Simulation summary

With DFT (r2SCAN), we obtain for Ba<sub>3</sub>AsN (space group P6<sub>3</sub>/mmc) a r2SCAN gap without the coupling of 1.08 eV.